Computed values

Ca3Ce2ThN6 in No. 12 / r2SCAN shifted to the HSE06 gap / calculated absorption onset relative to the band gap 0.12 eV / direct optical absorption onset E_onset at 10 μm⁻¹ 2.68 eV / α_direct at λ = 589 nm 0.00 per μm / ideal PCE at 0.5 μm absorber thickness (direct transitions only) 12.7 %
BiAuIn4Se8 in R3m / r2SCAN shifted to the HSE06 gap + SOC / calculated absorption onset relative to the band gap 0.24 eV / direct optical absorption onset E_onset at 10 μm⁻¹ 1.79 eV / α_direct at λ = 589 nm 21 per μm / ideal PCE at 0.5 μm absorber thickness (direct transitions only) 3.1 %